DFT results

- ZnZrNb₂O₈ (space group P2), V(Nb) defect, 1d site at (0.5, 0.89, 0.5): r2SCAN with HSE06 band edges (remark: further charges may be stable) ZPL (h⁺ capture at q = -2) 2.64 eV, lattice relaxation energy for hole capture by the -2 charge state 1.75 eV, luminescence peak if a centre of charge -2 captures a hole radiatively 0.90 eV, spectral width of the emission at T = 300 K (h⁺ capture, initial q = -2) 0.75 eV
- MoFe₂P₁₂ (space group Pbcn), Ge(P) defect, position 8d, fractional coordinates 0.17, 0.02, 0.8, growth limit with the lowest E_form for this defect: r2SCAN with HSE06 band edges defect formation enthalpy with the Fermi energy at midgap 0.78 eV